Computed values

## monoclinic HfO2, S_{O}–V_{O}, charge +1, spin 1/2, on the O site with 3 Hf at a mean 2.08 Å and the O site with 3 Hf at a mean 2.08 Å, about C1 symmetry, nucleus: Hf with 5 O at 2.07 to 2.16 Å and 1 S at 2.37 Å, 3.56 Å from the atom with the most spin
r2SCAN on HSE06 geometries results
remark: hardly checked against measurements for such a metal; the orbital term is left out, and may be large; the isotropic part lacks core polarization
A_iso(¹⁷⁷Hf): 7.30 MHz
¹⁷⁷Hf anisotropic hyperfine parameter b (A∥ = a + 2b): 4.57 MHz

## ordered Hf0.5Zr0.5O2 (space group Pc, monoclinic), Ta_{Hf}, polar orthorhombic phase, Hf and Zr in alternate (001) planes, charge 0, spin 1/2, about C1 symmetry, nucleus: Hf with 7 O at 2.03 to 2.27 Å, 3.77 Å from the atom with the most spin
PBEsol on HSE06 geometries results
remark: hardly checked against measurements for such a metal; the isotropic part lacks core polarization
A_iso(¹⁷⁷Hf): 2.64 MHz
¹⁷⁷Hf anisotropic hyperfine parameter b (A∥ = a + 2b): 0.49 MHz

## theta-Al2O3 (space group C2/m), Hf on Al's site next to Hf on Al's site, charge +1, spin 1/2, on the Al site with 6 O at a mean 1.93 Å and the Al site with 6 O at a mean 1.93 Å, about Cs symmetry, nucleus: Hf with 6 O at 2.02 to 2.15 Å, part of the defect and with the most spin, mean of 2 alike
HSE06 hybrid DFT results
remark: hardly checked against measurements for such a metal; the orbital term is left out, and may be large; the isotropic part lacks core polarization
A_iso(¹⁷⁷Hf): -40.9 MHz
¹⁷⁷Hf anisotropic hyperfine parameter b (A∥ = a + 2b): -10.8 MHz

## wurtzite AlN, Hf_{Al}–Zn_{Al}, charge +1, spin 1/2, about Cs symmetry, nucleus: Hf with 5 N at 2.02 to 2.94 Å, part of the defect, 4.98 Å from the atom with the most spin
HSE06 hybrid DFT results
remark: the isotropic part lacks core polarization
A_iso(¹⁷⁷Hf): 9.83 MHz
¹⁷⁷Hf anisotropic hyperfine parameter b (A∥ = a + 2b): 0.98 MHz

## hafnon (HfSiO4), Si_{Hf}–V_{Hf}, charge 0, spin 1, about C1 symmetry, nucleus: Hf with 8 O at 1.98 to 2.38 Å, 3.98 Å from the atom with the most spin
HSE06 hybrid DFT results
remark: the isotropic part lacks core polarization
A_iso(¹⁷⁷Hf): -5.83 MHz
¹⁷⁷Hf anisotropic hyperfine parameter b (A∥ = a + 2b): -0.23 MHz